According to r2SCAN+rVV10, Rb2P3 (Fmmm, No. 69) has a rms displacement along one axis at 298 K (Rb) of 0.156 Å and a rms displacement along one axis at 298 K (P) of 0.155 Å.
According to r2SCAN+rVV10, Y2TeS2 (Immm, No. 71) has a rms displacement along one axis at 298 K (Y) of 0.092 Å, a rms displacement along one axis at 298 K (Te) of 0.189 Å and a rms displacement along one axis at 298 K (S) of 0.095 Å.
According to r2SCAN, YPdGa2 (Cmcm, No. 63) has a rms displacement along one axis at 298 K (Y) of 0.082 Å, a rms displacement along one axis at 298 K (Pd) of 0.083 Å and a rms displacement along one axis at 298 K (Ga) of 0.087 Å.
According to r2SCAN, K2PaF7 (C2/c) has a rms displacement along one axis at 298 K (K) of 0.147 Å, a rms displacement along one axis at 298 K (Pa) of 0.100 Å and a rms displacement along one axis at 298 K (F) of 0.147 Å.
According to r2SCAN, Sc6Ni7Al16 (Fm-3m) has a rms displacement along one axis at 298 K (Sc) of 0.080 Å, a rms displacement along one axis at 298 K (Ni) of 0.080 Å and a rms displacement along one axis at 298 K (Al) of 0.074 Å.
At the r2SCAN+U level, Rb2NaVF6 (R-3m, No. 166) shows a rms displacement along one axis at 298 K (Rb) of 0.119 Å, a rms displacement along one axis at 298 K (Na) of 0.102 Å, a rms displacement along one axis at 298 K (V) of 0.083 Å and a rms displacement along one axis at 298 K (F) of 0.125 Å.
At the r2SCAN level, ruthenium diboride (RuB2) (Pmmn, No. 59) shows a rms displacement along one axis at 298 K (Ru) of 0.048 Å and a rms displacement along one axis at 298 K (B) of 0.061 Å.
According to r2SCAN, AgPdInO4 (Imma, No. 74) has a rms displacement along one axis at 298 K (Ag) of 0.111 Å, a rms displacement along one axis at 298 K (Pd) of 0.065 Å, a rms displacement along one axis at 298 K (In) of 0.081 Å and a rms displacement along one axis at 298 K (O) of 0.083 Å.
According to r2SCAN+rVV10, In7S10 (R32, No. 155) has a rms displacement along one axis at 298 K (In) of 0.128 Å and a rms displacement along one axis at 298 K (S) of 0.136 Å.
According to r2SCAN, Y3AlVS7 (P63) has a rms displacement along one axis at 298 K (Y) of 0.089 Å, a rms displacement along one axis at 298 K (Al) of 0.086 Å, a rms displacement along one axis at 298 K (V) of 0.078 Å and a rms displacement along one axis at 298 K (S) of 0.086 Å.
According to r2SCAN, anatase HfO2 (I41/amd) has a rms displacement along one axis at 298 K (Hf) of 0.059 Å and a rms displacement along one axis at 298 K (O) of 0.085 Å.
According to r2SCAN, sodium trititanate (Na2Ti3O7) (P21/m, No. 11) has a rms displacement along one axis at 298 K (Na) of 0.166 Å, a rms displacement along one axis at 298 K (Ti) of 0.071 Å and a rms displacement along one axis at 298 K (O) of 0.090 Å.
According to r2SCAN+rVV10, Zn2SiTe4 (I-42m, No. 121) has a rms displacement along one axis at 298 K (Zn) of 0.122 Å, a rms displacement along one axis at 298 K (Si) of 0.106 Å and a rms displacement along one axis at 298 K (Te) of 0.109 Å.
According to r2SCAN, Ti2AlC (R3m, No. 160) has a rms displacement along one axis at 298 K (Ti) of 0.055 Å, a rms displacement along one axis at 298 K (Al) of 0.088 Å and a rms displacement along one axis at 298 K (C) of 0.062 Å.
According to r2SCAN, Dy3CuSiS7 (P63, No. 173) has a rms displacement along one axis at 298 K (Dy) of 0.085 Å, a rms displacement along one axis at 298 K (Cu) of 0.103 Å, a rms displacement along one axis at 298 K (Si) of 0.078 Å and a rms displacement along one axis at 298 K (S) of 0.085 Å.
At the r2SCAN level, K2BeO2 (P21/c, No. 14) shows a rms displacement along one axis at 298 K (K) of 0.141 Å, a rms displacement along one axis at 298 K (Be) of 0.117 Å and a rms displacement along one axis at 298 K (O) of 0.143 Å.
According to r2SCAN, hexagonal gadolinium indate has a rms displacement along one axis at 298 K (Gd) of 0.066 Å, a rms displacement along one axis at 298 K (In) of 0.066 Å and a rms displacement along one axis at 298 K (O) of 0.078 Å.
According to r2SCAN, Nb4CoP (P4/mcc, No. 124) has a rms displacement along one axis at 298 K (Nb) of 0.062 Å, a rms displacement along one axis at 298 K (Co) of 0.061 Å and a rms displacement along one axis at 298 K (P) of 0.065 Å.
At the r2SCAN level, CrB2 (P63/mmc) shows a rms displacement along one axis at 298 K (Cr) of 0.046 Å and a rms displacement along one axis at 298 K (B) of 0.058 Å.
At the r2SCAN+U level, SrCaMnGaO5 (C2, No. 5) shows a rms displacement along one axis at 298 K (Sr) of 0.079 Å, a rms displacement along one axis at 298 K (Ca) of 0.082 Å, a rms displacement along one axis at 298 K (Mn) of 0.069 Å, a rms displacement along one axis at 298 K (Ga) of 0.070 Å and a rms displacement along one axis at 298 K (O) of 0.087 Å.
According to r2SCAN, KBePO4 (Pna21) has a rms displacement along one axis at 298 K (K) of 0.130 Å, a rms displacement along one axis at 298 K (Be) of 0.084 Å, a rms displacement along one axis at 298 K (P) of 0.072 Å and a rms displacement along one axis at 298 K (O) of 0.105 Å.
At the r2SCAN level, Na2MgSiO4 (Pna21, No. 33) shows a rms displacement along one axis at 298 K (Na) of 0.127 Å, a rms displacement along one axis at 298 K (Mg) of 0.086 Å, a rms displacement along one axis at 298 K (Si) of 0.077 Å and a rms displacement along one axis at 298 K (O) of 0.104 Å.
According to r2SCAN+rVV10, CsCd4As3 (P4/mmm) has a rms displacement along one axis at 298 K (Cs) of 0.160 Å, a rms displacement along one axis at 298 K (Cd) of 0.135 Å and a rms displacement along one axis at 298 K (As) of 0.123 Å.
At the r2SCAN level, La2MgPtO6 (R-3) shows a rms displacement along one axis at 298 K (La) of 0.078 Å, a rms displacement along one axis at 298 K (Mg) of 0.068 Å, a rms displacement along one axis at 298 K (Pt) of 0.051 Å and a rms displacement along one axis at 298 K (O) of 0.097 Å.
According to r2SCAN+U, V3O7 (C2/c) has a rms displacement along one axis at 298 K (V) of 0.070 Å and a rms displacement along one axis at 298 K (O) of 0.101 Å.
At the r2SCAN level, Cu6MnTaSe8 (F-43m, No. 216) shows a rms displacement along one axis at 298 K (Cu) of 0.125 Å, a rms displacement along one axis at 298 K (Mn) of 0.101 Å, a rms displacement along one axis at 298 K (Ta) of 0.085 Å and a rms displacement along one axis at 298 K (Se) of 0.107 Å.
According to r2SCAN, LiSr3RuO6 (R-3c, No. 167) has a rms displacement along one axis at 298 K (Li) of 0.152 Å, a rms displacement along one axis at 298 K (Sr) of 0.077 Å, a rms displacement along one axis at 298 K (Ru) of 0.060 Å and a rms displacement along one axis at 298 K (O) of 0.089 Å.
According to r2SCAN+U, Na2Co(HPO3)2 (P212121) has a rms displacement along one axis at 298 K (Na) of 0.138 Å, a rms displacement along one axis at 298 K (Co) of 0.087 Å, a rms displacement along one axis at 298 K (H) of 0.161 Å, a rms displacement along one axis at 298 K (P) of 0.085 Å and a rms displacement along one axis at 298 K (O) of 0.121 Å.
According to r2SCAN, CaGeWO6 (P-31c, No. 163) has a rms displacement along one axis at 298 K (Ca) of 0.093 Å, a rms displacement along one axis at 298 K (Ge) of 0.075 Å, a rms displacement along one axis at 298 K (W) of 0.081 Å and a rms displacement along one axis at 298 K (O) of 0.087 Å.
According to r2SCAN, barium monofluoride (BaF) (Fddd, No. 70) has a rms displacement along one axis at 298 K (Ba) of 0.134 Å and a rms displacement along one axis at 298 K (F) of 0.145 Å.
According to r2SCAN, NaTbS2 (R-3m) has a rms displacement along one axis at 298 K (Na) of 0.131 Å, a rms displacement along one axis at 298 K (Tb) of 0.085 Å and a rms displacement along one axis at 298 K (S) of 0.089 Å.
At the r2SCAN+rVV10 level, CsTbZnSe3 (Cmcm, No. 63) shows a rms displacement along one axis at 298 K (Cs) of 0.148 Å, a rms displacement along one axis at 298 K (Tb) of 0.101 Å, a rms displacement along one axis at 298 K (Zn) of 0.116 Å and a rms displacement along one axis at 298 K (Se) of 0.104 Å.